Computed values

formula	space group	functional	remark	energy of mixing from AlAs and BAs in the F-43m structure [meV/atom]
AlBAs₂	P4̄m2	DFT (PBEsol)	doubtful: the cell and its end members may not have kept one structure	218.8
AlB₃As₄	P4̄3m	DFT (PBE)	doubtful: it includes the strain energy of another functional's geometry	205.8